Computed values

| Compound | Space group | Method | Average electron effective mass [mₑ] |
|---|---|---|---|
| rhombohedral CsBiSTe | No. 160 | LDA | 0.15 |